* C DB backed by three Si atoms near the interface of SiO₂ with the polar faces of 4H-SiC, interface model 2, distance from interface 2 0.9 Å, within 4H-SiC, (000-1) C-face in contact with SiO₂: HISS (remark: one site in one model; the same calculation in HSE06 failed its lab check) 0/-1 CTL referenced to the 4H-SiC VBM 2.12 eV